formula  symmetry  functional  result  experimental value
monoclinic CsKAgNbS4  C2/c  HSE  calculated direct gap Eg^dir 3.21 eV  -
tetragonal Na2CdSiSe4  P-421m  HSE  calculated direct gap Eg^dir 2.89 eV; calculated energy gap including spin-orbit interaction 2.58 eV  -
monoclinic K2Zn2HfSeS4  C2/c  HSE  calculated direct gap Eg^dir 1.40 eV; calculated energy gap including spin-orbit interaction 1.37 eV  -
triclinic Ge3MoTe3O2F16  P1  HSE  calculated direct gap Eg^dir 2.71 eV  -
Mg2PI  Pna21  HSE  calculated direct gap Eg^dir 3.06 eV; calculated energy gap including spin-orbit interaction 2.99 eV; density ρ 2.83 g/cc; energy relative to competing phases 138 meV per atom  -
cubic Si3As4Te12  I-43d  HSE  calculated direct gap Eg^dir 2.26 eV  -
trigonal MgTiTeO6  P-31c  HSE  calculated direct gap Eg^dir 4.31 eV; calculated energy gap including spin-orbit interaction 4.26 eV  -
monoclinic Cd2Zn4(NH2)3F9  P21  HSE  calculated direct gap Eg^dir 4.61 eV; calculated energy gap including spin-orbit interaction 4.61 eV; density ρ 3.83 g/cc; energy relative to competing phases 24 meV per atom  -
monoclinic B9C2N9  Pm  HSE  calculated direct gap Eg^dir 2.70 eV  -
cubic Zn2Ge3O8  P4332  HSE  calculated direct gap Eg^dir 4.64 eV; density ρ 5.68 g/cc; energy relative to competing phases 7 meV per atom  density = 5.72 g/cm³ (ordered spinel, X-ray density)
K4SnSe4  P-43n  HSE  calculated direct gap Eg^dir 3.13 eV; calculated energy gap including spin-orbit interaction 3.02 eV  -
B1 PbSe  -  HSE  calculated direct gap Eg^dir 0.75 eV; calculated energy gap including spin-orbit interaction 0.18 eV  smallest direct gap = 0.29 eV (rocksalt, 300 K), band gap = 0.28 eV (300 K, direct)